First-principles data

r2SCAN gives Co1 Mn1 S3 in P21/m (remark: doubtful) an incompressibility of 71 GPa.
r2SCAN gives a neutral magnesium-on-zirconium antisite (next to 4 Hf and 8 Zr) in Hf1 Mg1 Zr6 in P4/mmm (32-atom simulation cell, with respect to the elemental phases) a formation energy of 0.25 eV.
PET-MAD-S 1.6 (machine-learned potential) gives MgSn4Te5 in R-3m a lowest optical phonon frequency at Γ (imaginary shown as negative) of 30.93 cm^-1.
LDA predicts that an oxygen-on-nitrogen substitution (next to 3 Zr) in N8 Si3 Zr3 in R3 (1 out of 16) (remark: doubtful: it includes the strain energy of another functional's geometry) has a substitutional energy of -1.91 eV.
r2SCAN gives Mo5 Nb6 Pt1(001) surface in Immm (6.8-Å-thick slab) an E_surf of 3.08 J/m^2.
r2SCAN predicts that Pd9Au2Zn in P4/mmm has a unit-cell parameter a of 3.958 Å and a c-axis length of 11.63 Å.
PBEsol gives Cr2 Hf1 N5 Zr2(010) surface in C2/m (8.9-Å-thick slab) a mean nearest-neighbour distance of 2.111 Å, a film thickness (nucleus to nucleus) of 6.714 Å and a closest atom–atom distance of 2.080 Å.
MS-B86bl predicts that a neutral In vacancy in Zr6MnIn2 in P-62m (27-atom cell) has a N(E) within ~0.4 eV of EF of 1.174 states/eV per atom.
r2SCAN+rVV10 gives NiAu in P4/nmm a magnetic moment per atom of 0.33 μB per atom.
optB88-vdW predicts that a neutral Sr interstitial in Sr2AuGa4Ge3 in P-4m2 (40-atom cell, from the pure elements) (remark: doubtful: it includes the strain energy of another functional's geometry) has a formation energy of 2.13 eV.
PBEsol predicts that P substituting for Te in AgInTe2 in I-42d (1 in 16) has a substitutional energy of 0.87 eV.
SevenNet-l3i5 (machine-learned potential) gives a neutral Zr vacancy (next to 1 Y, 4 Zn and 8 Zr) in YZr2Zn in P4mm (32-atom cell, from the pure elements) a formation energy of 1.70 eV.
HSE06 gives a neutral niobium monovacancy in C5 Hf1 Nb2 Ta2 in R-3m (40 atoms per supercell) a N(E) within ~0.4 eV of EF of 0.219 states/eV per atom.
optB86b-vdW predicts that SrNiSi2 in P21/m has a N(E) within ~0.4 eV of EF of 0.450 states/eV per atom.
r2SCAN gives Cu1 In1 Mg2 S4(100) surface in I-42m (8.4-Å-thick slab) an ionization potential (IP) of 5.18 eV.
HSE06 predicts that a neutral interstitial hydrogen atom in Ba1 I1 O6 Rh1 in P312 (27 atoms per supercell) has a calculated HOMO-LUMO energy gap ΔEHL of 1.478 eV, a net magnetic moment of the simulation cell (spin only) of 1 μB and a maximum atom-resolved spin moment of 0.167 μB.
PBEsol gives Au1 Cr1 Pd3(001) surface in C2/c (6.8-Å-thick slab) (remark: not the ground state) a mean nearest-neighbour distance of 2.697 Å, a film thickness (nucleus to nucleus) of 4.691 Å and a closest atom–atom distance of 2.661 Å.
HSE06+D3(BJ) gives Nb1 S8 Sn1 Ti2 in C2 a calculated E_gap of 0.00 eV.
GW (G0W0@r2SCAN) predicts that a neutral selenium monovacancy (site 3 of 3) in ordered MoS0.5Se1.5 in Pmm2 (48 atoms per supercell) has a calculated largest eigenvalue gap in the neighborhood of the Fermi level of 0.998 eV and a calculated HOMO-LUMO energy gap ΔEHL of 0.998 eV.
PBEsol gives As2 La1 Li3(10-10) surface in P-3m1 (11.2-Å-thick slab) an ionization potential (IP) of 3.88 eV.
LDA gives a neutral sulfur monovacancy (site 4 of 6) in Mo2 S6 Sn1 in P3m1 (36 atoms per supercell) a net magnetic moment of the simulation cell (spin only) of 0.001 μB and a maximum atom-resolved spin moment of 0.000 μB.
r2SCAN+D3(BJ) predicts that an antimony-on-tellurium substitution (site 1 of 3) in Hg2 Mg1 Te3 in Cc (1 out of 18) has a substitutional energy of 1.45 eV.
r2SCAN+D3(BJ) gives a 2D form of Mo1 Nb1 S4 in Cm (2 ML) a calculated E_gap of 0.00 eV.
r2SCAN gives the (10-10) surface of Ga3N2P in P31m (10.2 Å film) an E_surf of 0.61 J/m^2.